First-principles data

According to GGA-PBEsol, zinc blende CdTe (F4̄3m) (-2% (001) biaxial strain) has a min. optical phonon freq. at Γ (imag. as negative) of 143.5 cm^-1.
At the Stillinger-Weber (force field) level, Hg5Zn3S7Se (P3m1) shows a volume per atom of 23 Å^3/atom.
At the r²SCAN level, a 2D sheet of ordered In₀.₇₅Ga₀.₂₅Se₀.₇₅S₀.₂₅ (under an in-plane biaxial strain of +1.2%) shows a calculated smallest direct gap of 2.182 eV.
At the LDA level, hexagonal RhCo (P6̄m2) shows an electronic density of states near the Fermi level (within about 0.2 eV) of 1.412 states/eV per atom, a mean Fermi velocity ⟨v_F⟩ of 3.053 10⁵ m/s, a spin polarization near the Fermi level of 1.64 % and a largest local spin magnetic moment μ_spin of 1.801 Bohr magnetons.
At the CHGNet 0.3.0 (machine-learned potential) level, La2TiNiO6 (P4/mmm) shows a volume per atom of 12 Å^3/atom.
At the GFN1-xTB (tight binding) level, Al5P4As (I-4) shows a bulk elastic modulus of 70 GPa.
At the GW (G0W0@PBE) level, rhombohedral ordered Sc₀.₅Ga₀.₅N (R3̄m) (using the ScInN₂ cell parameters) shows a calculated band gap of 2.5 eV.
At the LAK level, a sheet of SiP (-2% biaxial strain in its plane) shows a hole effective mass (harmonic mean over directions) of 2.262 m_e.
According to GGA-PBEsol, Sr2RuNbO6 (I4/m) (+1.5% biaxial strain in the (001) plane) has an a-axis length of 5.660 Å, a unit cell dimension c of 7.875 Å, a calculated density of 6.125 g/cc, an average distance from each atom to its closest neighbor of 2.122 Å, a shortest Sr–neighbor distance in the first coordination shell of 2.691 Å and a longest Sr–X distance (X = first-shell neighbor) of 2.928 Å.
According to GGA-PBEsol, beta-MnNi (+2.4% biaxial strain in (110), no Poisson relaxation) (remark: not the ground state) has a magnetic moment of 0.0 Bohr magnetons per atom.
According to GGA-PBEsol, orthorhombic SrCd₂S₃ (Cmmm) has an electronic density of states near the Fermi level (within about 0.2 eV) of 0.153 states/eV per atom.
At the PET-OMat-S+D3(BJ) (machine-learned potential) level, SnO2 (P42/nmc) (remark: without LO-TO splitting) shows a highest phonon wavenumber at q = 0 (without LO–TO splitting) of 699 cm^-1. When SnO2 (rutile, P42/mnm) is measured, the highest zone-centre phonon is 776 cm⁻¹ (single crystal, B2g, Raman).
At the GGA-PBE level, cubic Fe₈CN (Fm3̄m) shows a volume per atom of 11 Å^3/atom.
According to SevenNet-l3i5 (machine-learned potential), rhombohedral In₂ScAlO₆ (R3̄) has a volume per atom of 12 Å^3/atom.
According to optB88-vdW, SnGe7SSe7 (Pm) (+1.5% uniaxial strain along [001]) has a hole effective mass (harmonic mean over directions) of 0.412 m_e.
According to LDA, rhombohedral ordered Zn₀.₅Hg₀.₅Se₀.₅Te₀.₅ (R3m) has a heat of formation of -0.3 eV per atom.